Computed values

compound; system; functional; remark; built-in potential difference at zero D field (electron SBH, top minus bottom) [V]
a shorted capacitor of polar (Pca21) ZrO2 (001) between Mo(110) electrodes; 8 cation planes thick, bcc Mo strained to fit the film, abrupt single-domain model, polarization counted from cubic fluorite, with 1/2 O removed and 1/2 N added for each outermost cation at its top interface; r2SCAN+rVV10; "not checked against measurements; such voltages were far off in lab checks, mostly with the wrong sign"; -0.45